Simulation summary

Compound, Symmetry, Case, Functional, Remark, Lower wavelength bound of a waveguide's anomalous-dispersion regime [nm]
Ca3PbTi4O12, Pm, -, "MPB, on r2SCAN with the gap of HSE06", -, 670
HgBeTe2, I-42d, -, "MPB, on r2SCAN+rVV10 with the gap of HSE06", -, 827
K4BeAs2, R-3m, -, "MPB, on r2SCAN with the gap of HSE06", -, 1196
Mg2TeO5, C2/c, -, "MPB, on r2SCAN with the gap of HSE06", -, 622
wolframite-type indium orthotantalate, -, -, "MPB, on r2SCAN with the gap of HSE06", -, 578
La5AlSi2O13, P2_1/m, -, "MPB, on r2SCAN with the gap of HSE06", -, 571
InNbO4, P2/c, -, "MPB, on r2SCAN with the gap of HSE06", -, 605
monoclinic hafnium dioxide, P2_1/c, -, r2SCAN+U with the gap of HSE06, -, 501
Ba5Hf4S13, I4/mmm, -, "MPB, on r2SCAN+rVV10 with the gap of HSE06", the shortest wavelength that was tried, 986
Li2CN2, I4/mmm, -, "MPB, on r2SCAN with the gap of HSE06", -, 700
wurtz-stannite Cu2CdSiSe4, -, -, "MPB, on r2SCAN+rVV10 with the gap of HSE06", -, 930
LaTaN3, P21/c, gap: G0W0, "MPB, on r2SCAN with the gap of G0W0 from r2SCAN", the shortest wavelength that was tried, 1111
BaGe4O9, P321, -, "MPB, on r2SCAN with the gap of HSE06", -, 608
Ag2ZnIn2S5, C222_1, gap: own, "MPB, on r2SCAN", -, 1468
SrGa2As2, P2_1/c, -, "MPB, on r2SCAN+rVV10 with the gap of HSE06", the shortest wavelength that was tried, 911
Mg3ZnO4, Pm-3m, -, "MPB, on r2SCAN with the gap of HSE06", -, 610
TlTiO(AsO4), Pna2_1, -, "MPB, on r2SCAN with the gap of HSE06", -, 724
MgB12 (magnesium dodecaboride), Fm-3m, -, "MPB, on r2SCAN with the gap of HSE06", the shortest wavelength that was tried, 1307
Cu2ZnSiS4 (CZSiS), Pmn2_1, -, "MPB, on r2SCAN+rVV10 with the gap of HSE06", -, 662
ordered MgTe0.75Se0.25, P-43m, -, "MPB, on r2SCAN+rVV10 with the gap of HSE06", -, 786
AlSe (aluminium monoselenide), R3m, -, "MPB, on r2SCAN with the gap of HSE06", the shortest wavelength that was tried, 809
chalcopyrite copper gallium ditelluride, I-42d, -, "MPB, on r2SCAN+rVV10 with the gap of HSE06", -, 1040
Tl2HgSnTe4, I-42m, -, "MPB, on r2SCAN with the gap of HSE06", the shortest wavelength that was tried, 1959
AgGaOS, P2_1/c, -, "MPB, on r2SCAN with the gap of HSE06", -, 868